Computed values

At the PBEsol level, the band of the antisymmetric N-C stretch of CH3 bonded to N (3 modes per cell) at the reacting site after the step Zn-O-H* + Hf(NMe2)4 → Zn-O-Hf(NMe2)3* + HNMe2 (earlier: ZnMe2 binds at O-H and loses Me as CH4, then H2O replaces the grafted group's Me with OH, releasing CH4) on α-cristobalite SiO2(101) with 4.9 single silanols per nm² (1.6 nm² cell) (remark: such values missed their lab check in r2SCAN+rVV10; the product may have lower forms) shows a harmonic wavenumber (intensity-weighted mean) of 1168 cm-1.